DFT results

| crystal | symmetry | case | functional | wavenumber of the lowest-lying optical phonon at the Brillouin zone centre (negative if imaginary) [cm^-1] |
|---|---|---|---|---|
| In₂Te₅(I) | - | - | PET-OMat-S+D3(BJ) (machine-learned potential) | 18.57 |
| chalcopyrite CuGaS₂ | - | (001) biaxial strain, ε∥ = +1.5%, ε⊥ = 0 | HSE | 78.81 |
| TlCu₃O₂ | P2, monoclinic | - | PET-MAD-S 1.6 (machine-learned potential) | 23.96 |
| A15 V₃Ga | Pm3̄n, cubic | - | PET-MAD-S 1.6 (machine-learned potential) | 100.8 |